DFT results

Ta2NiTe5 (Cmcm) | r2SCAN+rVV10 | reflection dip wavelength λ_dip: 400 nm | reflectance at the dip: 33 %
SrCaAgIn (F-43m) | DFT-r2SCAN | reflection dip wavelength λ_dip: 610 nm | reflectance at the dip: 34 %
Y5Ru4Cu (P4/mmm) | DFT-r2SCAN | reflection dip wavelength λ_dip: 410 nm | reflectance at the dip: 36 %
Sc4SnN3 (P63/mmc) | DFT-r2SCAN | reflection dip wavelength λ_dip: 560 nm | reflectance at the dip: 34 %